Crystal, Space group, Case, Theory, Result
EuMgPd, No. 62, 151Eu Mössbauer effect, DFT (r2SCAN), Eu Mössbauer isomer shift with respect to EuF3 -5.7 mm/s; Eu quadrupole interaction eQV_zz 8.52 mm/s; Vzz at the Eu nucleus 6.78 ×10²¹ V/m²; europium electric field gradient (EFG) asymmetry parameter 0.22
Li2EuSiO4, I-42m, 151Eu Mössbauer spectrum, DFT (r2SCAN), Eu Mössbauer isomer shift with respect to EuF3 -12.9 mm/s; Eu quadrupole interaction eQV_zz -0.54 mm/s; Vzz at the Eu nucleus -0.43 ×10²¹ V/m²; europium electric field gradient (EFG) asymmetry parameter 0.00
RbEuPO4, No. 62, 151Eu Mössbauer effect, DFT (r2SCAN), Eu Mössbauer isomer shift with respect to EuF3 -15.1 mm/s; Eu quadrupole interaction eQV_zz -15.09 mm/s; Vzz at the Eu nucleus -12.0 ×10²¹ V/m²; europium electric field gradient (EFG) asymmetry parameter 0.57
EuNi9Ge4, No. 140, 151Eu Mössbauer effect, DFT (r2SCAN), Eu Mössbauer isomer shift with respect to EuF3 -8.4 mm/s; Eu quadrupole interaction eQV_zz 1.38 mm/s; Vzz at the Eu nucleus 1.10 ×10²¹ V/m²; europium electric field gradient (EFG) asymmetry parameter 0.00
Eu2Pt3Si5, No. 72, 151Eu Mössbauer effect, DFT (r2SCAN), Eu Mössbauer isomer shift with respect to EuF3 -8.2 mm/s; Eu quadrupole interaction eQV_zz 7.55 mm/s; Vzz at the Eu nucleus 6.01 ×10²¹ V/m²; europium electric field gradient (EFG) asymmetry parameter 0.97
Eu2O2(CO3), No. 63, 151Eu Mössbauer effect, DFT (r2SCAN), Eu Mössbauer isomer shift with respect to EuF3 0.9 mm/s
Eu2Co(SO4)2(TeO3)2, No. 2, 151Eu Mössbauer effect, DFT (r2SCAN), Eu Mössbauer isomer shift with respect to EuF3 -2.7 mm/s
RbEuIrH6, No. 216, 151Eu Mössbauer effect, DFT (r2SCAN), Eu Mössbauer isomer shift with respect to EuF3 -13.8 mm/s; Eu quadrupole interaction eQV_zz 0.00 mm/s
LaEuPt2, Amm2, 151Eu Mössbauer spectrum, DFT (r2SCAN), Eu Mössbauer isomer shift with respect to EuF3 -4.5 mm/s; Eu quadrupole interaction eQV_zz -1.56 mm/s; Vzz at the Eu nucleus -1.24 ×10²¹ V/m²; europium electric field gradient (EFG) asymmetry parameter 0.69
Cs2EuBr2Cl2, No. 139, 151Eu Mössbauer effect, r²SCAN+rVV10, Eu Mössbauer isomer shift with respect to EuF3 -13.0 mm/s; Eu quadrupole interaction eQV_zz 3.49 mm/s; Vzz at the Eu nucleus 2.77 ×10²¹ V/m²; europium electric field gradient (EFG) asymmetry parameter 0.00
EuAg4Sb2, R-3m, 151Eu Mössbauer spectrum, DFT (r2SCAN), Eu Mössbauer isomer shift with respect to EuF3 -11.2 mm/s; Eu quadrupole interaction eQV_zz -1.07 mm/s; Vzz at the Eu nucleus -0.85 ×10²¹ V/m²; europium electric field gradient (EFG) asymmetry parameter 0.00
EuPdAt4O12, No. 5, 151Eu Mössbauer effect, DFT (r2SCAN), Eu Mössbauer isomer shift with respect to EuF3 -9.5 mm/s; Eu quadrupole interaction eQV_zz -21.03 mm/s; Vzz at the Eu nucleus -16.7 ×10²¹ V/m²; europium electric field gradient (EFG) asymmetry parameter 0.79
Li4EuN2, No. 141, 151Eu Mössbauer effect, DFT (r2SCAN), Eu Mössbauer isomer shift with respect to EuF3 -5.7 mm/s; Eu quadrupole interaction eQV_zz -13.82 mm/s; Vzz at the Eu nucleus -11.0 ×10²¹ V/m²; europium electric field gradient (EFG) asymmetry parameter 0.00
EuOF, R-3m, 151Eu Mössbauer spectrum, DFT (r2SCAN), Eu Mössbauer isomer shift with respect to EuF3 1.2 mm/s
EuRhIn2, Cmcm, 151Eu Mössbauer spectrum, DFT (r2SCAN), Eu Mössbauer isomer shift with respect to EuF3 -7.6 mm/s; Eu quadrupole interaction eQV_zz 11.96 mm/s; Vzz at the Eu nucleus 9.51 ×10²¹ V/m²; europium electric field gradient (EFG) asymmetry parameter 0.78
LiEu4B3N6, No. 229, 151Eu Mössbauer effect, DFT (r2SCAN), Eu Mössbauer isomer shift with respect to EuF3 -10.3 mm/s; Eu quadrupole interaction eQV_zz -22.70 mm/s; Vzz at the Eu nucleus -18.1 ×10²¹ V/m²; europium electric field gradient (EFG) asymmetry parameter 0.00
Na2EuP4O12, No. 125, 151Eu Mössbauer effect, DFT (r2SCAN), Eu Mössbauer isomer shift with respect to EuF3 -14.8 mm/s; Eu quadrupole interaction eQV_zz 5.29 mm/s; Vzz at the Eu nucleus 4.21 ×10²¹ V/m²; europium electric field gradient (EFG) asymmetry parameter 0.00
EuIn4, No. 12, 151Eu Mössbauer effect, DFT (r2SCAN), Eu Mössbauer isomer shift with respect to EuF3 -11.4 mm/s; Eu quadrupole interaction eQV_zz 5.22 mm/s; Vzz at the Eu nucleus 4.15 ×10²¹ V/m²; europium electric field gradient (EFG) asymmetry parameter 0.56
K4EuGe2Se6, No. 5, 151Eu Mössbauer effect, r²SCAN+rVV10, Eu Mössbauer isomer shift with respect to EuF3 -12.1 mm/s; Eu quadrupole interaction eQV_zz -3.74 mm/s; Vzz at the Eu nucleus -2.98 ×10²¹ V/m²; europium electric field gradient (EFG) asymmetry parameter 0.17
EuZnCl4, No. 88, 151Eu Mössbauer effect, r²SCAN+rVV10, Eu Mössbauer isomer shift with respect to EuF3 -14.4 mm/s; Eu quadrupole interaction eQV_zz -1.04 mm/s; Vzz at the Eu nucleus -0.83 ×10²¹ V/m²; europium electric field gradient (EFG) asymmetry parameter 0.00
EuCoO3 perovskite, -, 151Eu Mössbauer effect, DFT (r2SCAN), Eu Mössbauer isomer shift with respect to EuF3 0.0 mm/s
NaEuVO4, Cmcm, 151Eu Mössbauer spectrum, DFT (r2SCAN), Eu Mössbauer isomer shift with respect to EuF3 -9.5 mm/s; Eu quadrupole interaction eQV_zz 7.82 mm/s; Vzz at the Eu nucleus 6.22 ×10²¹ V/m²; europium electric field gradient (EFG) asymmetry parameter 0.12
europium hexaboride, No. 221, 151Eu Mössbauer effect, DFT (r2SCAN), Eu Mössbauer isomer shift with respect to EuF3 -11.4 mm/s; Eu quadrupole interaction eQV_zz -0.07 mm/s
K2EuTa5O15, Pbam, 151Eu Mössbauer spectrum, DFT (r2SCAN), Eu Mössbauer isomer shift with respect to EuF3 -1.6 mm/s